DFT results

Within r2SCAN, La2Si7C5N4F2 (Cmc2_1) (temperature: 300) is found to have a lattice contribution to the thermal conductivity at 300 K (directional average, single isotope per element, r2SCAN + BTE) of 10.68 W/mK, a four-phonon (4ph) share of scattering among the phonons responsible for heat transport at 300 K from the Peierls–Boltzmann equation in r2SCAN of 5.1 % and a phonon MFP at 50% of cumulative κ_L at 300 K from the Boltzmann transport equation with r2SCAN of 16.5 nm.